Calculated properties

| crystal | symmetry | method | remark | heat of formation [eV per atom] |
|---|---|---|---|---|
| orthorhombic HfZrIn2N4 | Imma | HSE | doubtful: it includes the strain energy of another functional's geometry | -0.7 |
| orthorhombic Nb3C | Pmmn | GGA-PBEsol | - | -0.4 |
| orthorhombic SrAg5Al7 | Imm2 | r2SCAN+SOC | doubtful: it includes the strain energy of another functional's geometry | -0.2 |
| CsCl-type SmTl | - | PET-OMat-S (machine-learned potential) | - | -0.4 |
| Ga3AlP3As | Pm | HSE | doubtful: it includes the strain energy of another functional's geometry | -0.5 |
| orthorhombic Nb6WIr | Amm2 | r²SCAN | - | -0.2 |
| monoclinic CoNi2Sn4 | C2/m | MACE-MPA-0 (machine-learned potential) | - | -0.2 |
| orthorhombic Nb4W2SiGe3 | Amm2 | revTPSS | doubtful: it includes the strain energy of another functional's geometry | -0.4 |